Calculated properties

We ran PBEsol on the (0001) surface of ThAl3 (space group P63/mmc) and found that its surface energy is 1.37 J/m2. We ran r²SCAN on the (01-18) Sc4P3Te surface (space group #166) and found that its surface energy is 0.71 J/m2. When the (10-1) surface of Cs4Fe2O5 (space group C2/c) is calculated with r²SCAN, the surface energy is 0.22 J/m2. When the (100) Y2IrGa8 surface (space group #123) is calculated with r²SCAN, the surface energy is 1.04 J/m2. We ran r²SCAN on the (311) CsW2O6 surface (space group #227) and found that its surface energy is 0.66 J/m2. We ran r²SCAN on the (01-1) NaCa8SmTi10Si10O50 surface (space group #1) (remark: perhaps lowered by a distortion) and found that its surface energy is 1.58 J/m2. When the (100) surface of B-Ta2O5 (space group C2/c) is calculated with r²SCAN, the surface energy is 1.02 J/m2. We ran r²SCAN on the (110) surface of Sr2Rh2Sb (space group C2/c) and found that its surface energy is 0.87 J/m2. When the (112) ZnAlAsSe surface (space group #25) is calculated with r²SCAN, the surface energy is 0.61 J/m2. We ran r²SCAN+U on the (110) TiSnO4 surface (space group #113) and found that its surface energy is 0.91 J/m2. We ran r²SCAN on the (010) surface plane of Pb2HgO2(SO4) (space group #2) and found that its surface energy is 0.22 J/m2. We ran r²SCAN on the (10-1) surface of La4Sb3S (space group P2/c) and found that its surface energy is 0.53 J/m2. We ran r²SCAN on the (11-21) Ti6CN surface (space group #163) and found that its surface energy is 2.36 J/m2. When the (001) BaPt2Al surface (space group #59) is calculated with r²SCAN, the surface energy is 0.55 J/m2. When the (110) BaZn11 surface (space group #141) is calculated with r²SCAN, the surface energy is 1.00 J/m2. We ran r²SCAN on the (110) Y2NiGaGe5 surface (space group #38) (spin polarisation off) and found that its surface energy is 1.09 J/m2. We ran r²SCAN on the (120) surface of MgHg4Te5 (space group I-4) and found that its surface energy is 0.19 J/m2. We ran r²SCAN on the (0001) C40 NbSi2 surface and found that its surface energy is 2.39 J/m2. We ran r²SCAN on the (100) HfWTc2 surface (space group #225) and found that its surface energy is 3.20 J/m2. We ran LDA on the (10-11) Hf3TaAl2C2 surface (space group #156) and found that its surface energy is 2.47 J/m2. When the (100) Mg15BeTe8S8 surface (space group #5) is calculated with r²SCAN, the surface energy is 0.61 J/m2. When the (101) Ti2Si surface (space group #140) is calculated with PBEsol, the surface energy is 2.35 J/m2. When the (010) Pt2PdSi surface (space group #63) is calculated with r²SCAN, the surface energy is 1.55 J/m2. We ran r²SCAN on the (111) surface of HfTaB2 (space group Amm2) and found that its surface energy is 3.07 J/m2. We ran r²SCAN+rVV10 on the (10-12) Tl surface (space group #194) and found that its surface energy is 0.53 J/m2. Experimentally, Tl (phase not stated) has a mean surface energy of 0.562 J/m² (545 K, in vacuum or argon). When the (101) Y2Zr2N3 surface (space group #12) is calculated with r²SCAN, the surface energy is 1.54 J/m2. When the (100) CuIn5Se4S4 surface (space group #216) is calculated with r²SCAN, the surface energy is 0.19 J/m2. When the (100) surface of Co4InGe6 (space group I-42m) (no spin) is calculated with r²SCAN, the surface energy is 1.03 J/m2. We ran r²SCAN on the (017) HfNb2B4 surface (space group #71) and found that its surface energy is 3.37 J/m2. When the (010) SrMn2F6 surface (space group #62) is calculated with r²SCAN+U, the surface energy is 0.65 J/m2. When the (100) surface of ThB12 (space group Fm-3m) is calculated with r²SCAN+rVV10, the surface energy is 3.13 J/m2. When the (10-10) Cd2SeS surface (space group #156) is calculated with r²SCAN+rVV10, the surface energy is 0.47 J/m2.